Calculated properties

Within r2SCAN + T-matrix and Boltzmann transport, a Mo substitutional on Si in zinc-blende SiC (defect charge +2, carrier-phonon scattering not included) (remark: this method missed its lab check on dopants that give free carriers; the defect's scattering is probably a little low; may not be converged in the phonon mesh) is found to have a threshold defect concentration (10% decrease in lattice thermal conductivity κ_lat, 300 K) of 2.4e+18 cm^-3 and a threshold defect concentration (50% decrease in lattice thermal conductivity κ_lat, 300 K) of 5.3e+19 cm^-3.